DFT results

P4/mmm MnPt(101) on P63mc AlN(11-20)
functional: r²SCAN+rVV10
remark: this method failed a lab check: work of separation
separation work: 2.18 J/m2

Fm-3m LiF(100) on Pm-3m ScF3(110), lattice match 2
functional: r²SCAN+rVV10
separation work: 0.436 J/m2
smallest cross-interface atomic separation: 1.82 Å
interfacial dipole: -3.98 eV

F-43m AlP(110) on I-42d CuAlS2(110), lattice match 2
functional: r²SCAN+rVV10
separation work: 1.89 J/m2
smallest cross-interface atomic separation: 2.23 Å
interfacial dipole: -0.0534 eV

P-3m1 La2O2S(0001) on P-3m1 CaMg2N2(10-11), fit 4
functional: r²SCAN+rVV10
separation work: 1.01 J/m2
smallest cross-interface atomic separation: 1.97 Å
interfacial dipole: -0.0217 eV

Im-3m W(110) on I41/amd Mo2N(101)
functional: r²SCAN+rVV10
separation work: 5.35 J/m2
smallest cross-interface atomic separation: 2.44 Å
work function of the film minus that of the substrate: 1.31 eV

Fm-3m NaCl(100) on R-3m LaCuO2(01-12)
functional: r²SCAN+rVV10
separation work: 0.588 J/m2
smallest cross-interface atomic separation: 2.38 Å
interfacial dipole: 0.212 eV

Pm-3m TbHg(110) on P63mc ZnO(11-20)
functional: r²SCAN+rVV10
remark: this method failed a lab check: work of separation
separation work: 2.31 J/m2

Cmcm CaTi2O4(001) on F-43m BAs(100)
functional: r²SCAN+rVV10
remark: this method failed a lab check: work of separation
separation work: 1.80 J/m2